DFT results

At the PBEsol level, Ta2AgAl (Pmmm) shows a ΔHf of 0.02 eV atom⁻¹. According to PBEsol, ruthenium platinum nickel germanide (Ru₂PtNiGe₄) (Pm) (remark: doubtful: it includes the strain energy of another functional's geometry) has a ΔHf of -0.37 eV atom⁻¹. According to LDA, B₅P₃AsSb (R3m) (remark: doubtful: it includes the strain energy of another functional's geometry) has a ΔHf of -0.09 eV atom⁻¹. According to r2SCAN+D3(BJ), ordered W₀.₂₅Mo₀.₇₅S₂ (Pmm2) has a ΔHf of -1.05 eV atom⁻¹. At the TPSS level, MoTeO₄ (Cmmm) (remark: doubtful: it includes the strain energy of another functional's geometry) shows a ΔHf of -1.24 eV atom⁻¹. At the PET-OMat-S (machine-learned potential) level, CdPbSeTe (P3m1) shows a ΔHf of -0.39 eV atom⁻¹. According to LDA, Sc₂HgSe₂Te₂ (R3m) has a ΔHf of -0.87 eV atom⁻¹. According to rSCAN, YSc2In3N6 (C2) (remark: doubtful: it includes the strain energy of another functional's geometry) has a ΔHf of -1.01 eV atom⁻¹. According to PBE+D3(BJ), ordered Mg₀.₅Cd₀.₅S (R3̄m) has a ΔHf of -1.11 eV atom⁻¹. According to r²SCAN, Mg₂SiGeO₆ (Cm) has a ΔHf of -2.72 eV atom⁻¹. According to PET-OMat-S (machine-learned potential), LiNiGa (P-62m) has a ΔHf of -0.27 eV atom⁻¹. According to PET-OMat-S (machine-learned potential), LaMn4Al8 (I4/mmm) has a ΔHf of -0.33 eV atom⁻¹. According to MACE-MPA-0 (machine-learned potential), CdZn2Te3 (P63mc) has a ΔHf of -0.48 eV atom⁻¹. At the PBE level, La₂Ni₄GeP₃ (P4mm) shows a ΔHf of -0.93 eV atom⁻¹. According to PBE+U, lithium cobalt rhenium oxide (LiCoRe₂O₈) (C2/c) has a ΔHf of -1.97 eV atom⁻¹. At the PBEsol level, potassium lanthanum chromium oxide (KLaCrO₄) (Cmmm) (Amm2 order with 67% unlike pairs) (remark: doubtful: it includes the strain energy of another functional's geometry) shows a ΔHf of -2.47 eV atom⁻¹. In the lab, SiC (P63mc) shows a formation enthalpy of -65.2 kJ/mol (6H, 298 K). At the PBEsol level, moissanite-6H (silicon carbide) (started as P63mc) shows a ΔHf of -0.27 eV atom⁻¹. According to PBEsol, indium gallium arsenide (In₆GaAs₇) (R3m) has a ΔHf of -0.20 eV atom⁻¹. At the LDA level, CuAu-ordered InGaSb2 (P-4m2) shows a ΔHf of -0.09 eV atom⁻¹. At the MACE-MPA-0 (machine-learned potential) level, yttrium scandium aluminum oxide (Y₂ScAlO₆) (P6̄m2) shows a ΔHf of -3.52 eV atom⁻¹. At the rVV10 level, tin zinc sulfide (SnZnS₂) (P6̄m2) shows a ΔHf of -0.55 eV atom⁻¹. At the rSCAN level, lutetium indium nitride (LuInN₂) (P3m1) (remark: doubtful: it includes the strain energy of another functional's geometry) shows a ΔHf of -0.94 eV atom⁻¹. At the PBE level, ordered Ta₀.₂₅Nb₀.₇₅C (Cmmm) shows a ΔHf of -0.63 eV atom⁻¹. At the PET-OMAD-S (machine-learned potential) level, magnesium germanium nitride (MgGeN₂) (P3m1) shows a ΔHf of -0.49 eV atom⁻¹.